CsAgCuVTe4 (Ama2) | r2SCAN+rVV10 | magnetic moment: 0.00 μB/atom
ScNi2B2C (Cmcm) | r2SCAN | r2SCAN λ⟨ω²⟩ with spin-orbit correction where applied: 516 meV² | α²F-weighted log-average phonon energy from r2SCAN, including any correction for SOC: 28.1 meV | defect-free depairing current density j_dp: 0.00 MA/cm²
HfMo2O8 (P2_13) | r2SCAN | bulk modulus B: 90 GPa
HfTa3Nb4 (Im-3m) | r2SCAN | atomic volume: 18.5 Å3/atom
ZnTiO3 (C2/m) | r2SCAN | formation energy per atom: -2.61 eV/atom; vs lab value: ZnTiO3 (R-3): formation enthalpy -309.1 kcal/mol (298 K)
La2Pt2O7 (Fd-3m) | r2SCANh | formation energy per atom: -2.13 eV/atom
Ag3In8Ga (C2), (110) surface | r2SCAN | E_surf: 0.61 J/m^2
ZnIn2SnP4 (Pmn2_1) | r2SCAN+rVV10 | calculated density: 4.67 g/cm3 | signed distance to the hull of all other phases (positive above): 12 meV/atom | cohesive energy (E_coh): 3.38 eV/atom
FeAl2N3 (I-4m2), temperature: 300 | r2SCAN (remark: without scattering by spins) | κ_L along the highest-κ direction at room temperature (r2SCAN, BTE): 140.83 W/(m·K) | κ_L (avg., isotopically pure, 300 K, r2SCAN-BTE): 126.91 W/(m·K) | lattice thermal conductivity κ_a at room temperature from r2SCAN BTE calculations: 140.83 W/(m·K) | phonon thermal conductivity along b at room temperature from r²SCAN Boltzmann transport calculations: 140.83 W/(m·K) | c-axis lattice thermal conductivity at room temperature from the Boltzmann transport equation with r2SCAN: 92.80 W/(m·K)
CsTi3Te3 (P6_3/m) | r2SCAN+rVV10 (remark: the magnetic order is undecided) | magnetic moment: 0.71 μB/atom
ScHfN2 (I41/amd) | r2SCAN | atomic volume: 11.4 Å3/atom
Sb2OSe2 (C2/m) | HSE06+D3 | atomic volume: 22.1 Å3/atom
CsRbMgGeTe4 (C2) | r2SCAN+rVV10 | atomic volume: 39.6 Å3/atom
LiZnGaN2 (P-4m2) | ensemble Monte Carlo (on r2SCAN's valleys corrected by HSE06) | mean electron velocity over the first 50 nm of travel (E = 300 kV/cm): 3.91 10⁷ cm/s | electron drift velocity under an applied field of 300 kV/cm: 2.16 10⁷ cm/s
LiFe2Ru6Al3 (0 1 1) surface (Immm) | r2SCAN | work function: 3.71 eV
MgSiAs2 (P-4m2) | r2SCAN | formation energy per atom: -0.33 eV/atom
CaTiO3 (R-3) | HSE06 | computed smallest valence-to-conduction band separation at the same k-point: 5.43 eV; vs lab value: CaTiO3 (orthorhombic perovskite, Pnma): smallest direct gap 3.5 eV (Gamma-Gamma, approximate)
Li2Ti2NiPdIn2 (P-4m2) | r2SCAN | formation energy per atom: -0.43 eV/atom
Te2Se (0 0 1) surface (P2/c) | r2SCAN | E_surf: 0.07 J/m^2
Rb2WOF6 (Cm) | the Bethe-Salpeter equation for an X-ray absorption spectrum (on r2SCAN's bands) | σ_abs at the first O K-edge XAS peak (BSE): 5.08 Mb
Hf4NiPt3 (Pmm2) | r2SCAN | formation energy per atom: -1.03 eV/atom
PbCoGeO4 (P6_3) | r2SCAN+U (remark: the magnetic order is undecided) | magnetic moment: 0.00 μB/atom
CsBaP (Pbcn), temperature: 300 | Boltzmann equation in PET-MAD, on a structure that the potential relaxed and DFT didn't | MLIP-BTE ⟨κ_lat⟩ at room temperature: 0.61 W/(m·K) | lattice contribution to the thermal conductivity at room temperature, maximum over all directions (Boltzmann transport, machine-learnt potential): 0.75 W/(m·K) | lattice thermal conductivity along the least conductive direction at room temperature (BTE, machine-learned potential): 0.49 W/(m·K) | κ_ph anisotropy ratio (max/min, 300 K, MLFF + BTE): 1.52 | Tr(κ_L)/3 of the isotope-pure crystal at room temperature from the phonon Boltzmann equation with an ML interatomic potential: 0.61 W/(m·K) | MLIP-predicted mean relative line width of the phonon modes at room temperature from the Peierls-Boltzmann equation: 3.52 %
KCu3S2 (0001) surface (R-3m) | r2SCAN+rVV10 | E_surf: 0.39 J/m^2